Simulation summary

We ran HSE06 on r2SCAN geometries on a Zn atom (bonded to 4 O; 2.71 Å from the defect) at interstitial H (charge -1; as a hydroxyl; nearest metals In at 2.6 Å, Zn at 2.7 Å, In at 2.7 Å, Ga at 3.0 Å and Ga at 3.1 Å) in a-InGaZnO4 (low density, 4.75 g/cc) (remark: such values missed their lab check; a learned potential made the glass; metals trap two of the electrons, and in HSE06 such forms are almost never as stable as charge +1) and found that its quadrupole coupling C_Q of ⁶⁷Zn is 44.1 MHz.

When a Ru atom (bonded to 7 C, and to 3 Ru of the surface) of intact adsorbed tricarbonyl(2,3-dimethylbutadiene)ruthenium on clean Ru(0001) (coverage 0.99 per nm²) is calculated with RPBE ΔSCF on r2SCAN+rVV10 geometries (remark: its lab check passed, but had no case like this; at best metastable, as a reacted form is lower; less sure for a transition metal in a compound), the core-level Ru 3d5/2 binding energy (from the Fermi level, calibrated to one measured line) is 280.59 eV and the core-level Ru 3d5/2 binding-energy shift (relative to the substrate's own line) is 0.59 eV.